Calculated properties

At the PBEsol level, CuSr$_{2}$ in C2/m shows a near-Fermi-level density of states (DOS, window half-width ≈ 0.4 eV) of 0.820 states/eV per atom.

At the r2SCAN level, ordered Zr$_{0.5}$Ti$_{1.5}$NbSb in I4mm shows an average volume per atom of 18.9 Å³/atom.

According to PET-OMat-S (machine-learned potential), Al$_{2}$Co$_{2}$Ti in I4mm has an average volume per atom of 12.9 Å³/atom.

At the r2SCAN level, the point defect Al$_{\mathrm{Zn}}$ in AgBa$_{4}$Zn in P4/mmm (site fraction 1/4) shows an energy of substitution of 0.05 eV.